{"compound": "Cu2HgSnTe3S", "space_group": "Cm", "method": "r2SCAN+rVV10", "net magnetic moment μ [μB per atom]": 0.00}
{"compound": "CuHg2GaSe4", "space_group": "I-42m", "method": "r2SCAN+rVV10", "lowest antisite pair formation energy [eV]": 0.05}
{"compound": "Y15TiO16(O2)8", "space_group": "Cm", "method": "r2SCAN", "enthalpy of formation [eV/atom]": -3.17}
{"compound": "Pd2Cu3(111) surface", "space_group": "#123", "method": "r2SCAN", "γ_surf [J/m²]": 1.72}
{"compound": "CaRh", "space_group": "Cmcm", "method": "r2SCAN, from the Fermi surface", "average plasma frequency [eV]": 4.11}
{"compound": "In7Ga24SiN32", "space_group": "#215", "method": "r2SCANh", "D_calc [g/cc]": 6.33, "E_hull (compound itself excluded from the hull) [meV per atom]": 73}
{"compound": "tristrontium phosphate (Sr3(PO4)2)", "space_group": "#15", "method": "r2SCAN", "net magnetic moment μ [μB per atom]": 0.00}
{"compound": "Ge2AsS2", "space_group": "#12", "method": "r2SCAN", "D_calc [g/cc]": 3.79, "E_hull (compound itself excluded from the hull) [meV per atom]": 204, "cohesive energy per atom [eV/atom]": 3.38, "density of states at the Fermi energy [per eV per atom]": 0.17}
{"compound": "ZrCo4Al", "space_group": "F-43m", "system": "(331) surface", "method": "r2SCAN", "γ_surf [J/m²]": 2.31}
{"compound": "CdI2-type zirconium(IV) telluride", "method": "rev-vdW-DF2", "atomic volume [Å^3/atom]": 29.8}
{"compound": "GeAs2Te4", "space_group": "#160", "method": "r2SCAN+rVV10", "bulk modulus K [GPa]": 37}
{"compound": "Hf3ZrO8", "space_group": "#1", "method": "r2SCAN", "self-trapped electron level depth [eV]": 1.35, "EST (electron) [eV]": 0.44, "self-trapping energy EST of an electron polaron on a metal or metalloid atom [eV]": 0.44}